Within r²SCAN, BiFe2NaO6 [R3, #146] (ferromagnetic configuration) is found to have a net magnetization of 0.80 μ_B/atom.